With r2SCAN+rVV10, we obtain for a short-circuited Ir(110)/HfO<sub>2</sub>(001)/Ir(110) capacitor with a polar Pca2_1 film (t<sub>FE</sub> = 8 cation layers, Ir (fcc) strained to the FE, abrupt interfaces, single domain, P referenced to Fm-3m fluorite) (remark: not checked against measurements) a lower principal strain of the electrode to fit the film (positive if tensile) of -4.0 % and a higher principal strain of the electrode to fit the film (positive if tensile) of -2.3 %. Calculations on a shorted capacitor of wurtzite AlN (0001) between Pd(001) electrodes (8 cation planes thick, fcc Pd strained to fit the film, abrupt single-domain model) with r2SCAN+rVV10 (remark: not checked against measurements) yield a lower principal strain of the electrode to fit the film (positive if tensile) of -2.6 % and a higher principal strain of the electrode to fit the film (positive if tensile) of -1.6 %.